First-principles data

GaBBi2 (space group P-4m2, No. 115), at a pressure of 4 GPa
functional: GGA-PBE
unit-cell parameter a: 4.093 angstrom
lattice parameter c: 6.015 angstrom
D_calc: 8.213 g cm⁻³
average distance from each atom to its closest neighbor: 2.485 angstrom
mean distance between the bismuth site and the 4 closest atoms: 2.545 angstrom

ordered In0.5Ga0.5Sb (space group P3m1, No. 156), -1% isotropic strain within the (0001) plane
functional: WC
remark: without LO-TO splitting
highest Γ-point phonon frequency: 212 cm^-1